{"compound": "adlayer of hfac on Al/Cu-terminated θ-CuAl2(101)", "system": "1.88 nm² cell, hfac: hexafluoroacetylacetonate", "method": "optB88-vdW//rev-vdW-DF2", "remark": "not checked against measurements; the surface itself rearranges", "mean formation energy per adsorbate (0.5 per nm², against H2O(g), CH4(g), HF(g) and H2(g)) [eV]": 7.05, "mean formation energy per adsorbate (2.1 per nm², against H2O(g), CH4(g), HF(g) and H2(g)) [eV]": 7.19, "mean formation energy per adsorbate (2.7 per nm², against H2O(g), CH4(g), HF(g) and H2(g)) [eV]": 7.29}